Calculated properties

When Li3Fe2(AsO4)3 [P21/c, no. 14] is calculated with r²SCAN+U, the NN As–O separation is 1.66 angstrom, the NN Fe–O separation is 1.89 angstrom and the NN Li–O separation is 1.91 angstrom.

We ran r2SCAN on Y2Ni3GaSi4 [P-4m2, no. 115] and found that its NN Ni–Si separation is 2.27 angstrom, its NN Ga–Si separation is 2.44 angstrom and its NN Y–Si separation is 2.99 angstrom.

When CuSc2B4O10 [P21/c, no. 14] is calculated with r2SCAN, the NN B–O separation is 1.43 angstrom, the NN Cu–O separation is 1.92 angstrom and the NN Sc–O separation is 2.04 angstrom.

We ran r2SCAN on DyPdGa [Pnma, no. 62] and found that its NN Pd–Ga separation is 2.59 angstrom and its NN Dy–Pd separation is 2.89 angstrom.

When NiCuAl [P63/mmc] is calculated with r2SCAN, the NN Ni–Al separation is 2.35 angstrom and the smallest copper–copper separation d_min is 2.48 angstrom.

When LaPd4Cu [P-6m2, no. 187] is calculated with r2SCAN, the NN Pd–Cu separation is 2.64 angstrom, the smallest palladium–palladium separation d_min is 2.65 angstrom and the NN La–Pd separation is 3.10 angstrom.

We ran r2SCAN on Ni3GaB [P63/mmc, no. 194] and found that its smallest boron–boron separation d_min is 1.99 angstrom, its NN Ni–B separation is 1.99 angstrom and its NN Ni–Ga separation is 2.46 angstrom.

When C5H4NBr3 [C2/m, no. 12] is calculated with r²SCAN+rVV10, the NN H–N separation is 1.05 angstrom, the NN C–H separation is 1.08 angstrom, the smallest carbon–carbon separation d_min is 1.38 angstrom, the NN C–Br separation is 1.88 angstrom and the NN H–Br separation is 2.14 angstrom.

When CsPb2InBr8 [P-1] is calculated with r²SCAN+rVV10, the NN In–Br separation is 2.67 angstrom, the NN Pb–Br separation is 2.87 angstrom and the NN Cs–Br separation is 3.59 angstrom.

When Ni3PtGa3Al [R3, no. 146] is calculated with r2SCAN, the NN Ni–Ga separation is 2.40 angstrom, the NN Ni–Al separation is 2.43 angstrom and the NN Pt–Al separation is 2.48 angstrom.

We ran r2SCAN on Ti2W5 [R-3m, no. 166] and found that its smallest tungsten–tungsten separation d_min is 2.66 angstrom and its NN Ti–W separation is 2.71 angstrom.

When WRe3Be8 [P3m1, no. 156] is calculated with r2SCAN, the smallest beryllium–beryllium separation d_min is 2.15 angstrom, the NN Re–Be separation is 2.54 angstrom and the NN W–Be separation is 2.56 angstrom.

When RbNaMnCl4 [P21/m, no. 11] is calculated with r²SCAN+U+rVV10, the NN Mn–Cl separation is 2.33 angstrom, the NN Na–Cl separation is 2.76 angstrom and the NN Rb–Cl separation is 3.14 angstrom.

When Rb3MnIn3Br8 [R-3m, no. 166] is calculated with r²SCAN+U+rVV10, the NN Mn–Br separation is 2.74 angstrom, the NN In–Br separation is 3.27 angstrom and the NN Rb–Br separation is 3.35 angstrom.

We ran r²SCAN+rVV10 on C22H30N4O6 [P-1, no. 2] and found that its NN H–O separation is 1.00 angstrom, its NN C–H separation is 1.08 angstrom, its NN C–O separation is 1.24 angstrom, its NN C–N separation is 1.31 angstrom and its smallest carbon–carbon separation d_min is 1.38 angstrom.

When MgNiMn3O8 [R-3m, no. 166] is calculated with r²SCAN+U, the NN Mn–O separation is 1.90 angstrom, the NN Mg–O separation is 2.06 angstrom and the NN Ni–O separation is 2.08 angstrom.

We ran r2SCAN on Sc6Ni13Ga4 [Im-3m, no. 229] and found that its NN Ni–Ga separation is 2.41 angstrom and its NN Sc–Ni separation is 2.54 angstrom.

When YZr2 [Cmcm, no. 63] is calculated with r2SCAN, the smallest zirconium–zirconium separation d_min is 3.15 angstrom and the smallest yttrium–yttrium separation d_min is 3.34 angstrom.

When AgZn5Al2 [Pbam, no. 55] is calculated with r2SCAN, the NN Zn–Al separation is 2.67 angstrom, the NN Ag–Zn separation is 2.71 angstrom and the smallest zinc–zinc separation d_min is 2.71 angstrom.

When ZrNiAl2 [Cmcm, no. 63] is calculated with r2SCAN, the NN Ni–Al separation is 2.41 angstrom and the NN Zr–Ni separation is 2.63 angstrom.

When Sr6AsP2 [Pnnm, no. 58] is calculated with r²SCAN+rVV10, the NN Sr–P separation is 3.02 angstrom and the NN Sr–As separation is 3.08 angstrom.

We ran r2SCAN on V12CuGe3 [Pmmm, no. 47] and found that its smallest vanadium–vanadium separation d_min is 2.30 angstrom, its NN V–Ge separation is 2.62 angstrom and its NN V–Cu separation is 2.63 angstrom.

When L11 PdAg [R-3m, no. 166] is calculated with r2SCAN, the smallest silver–silver separation d_min is 2.82 angstrom and the smallest palladium–palladium separation d_min is 2.82 angstrom.

When ScCu2Al [Fm-3m, no. 225] is calculated with r2SCAN, the NN Cu–Al separation is 2.67 angstrom and the NN Sc–Cu separation is 2.67 angstrom.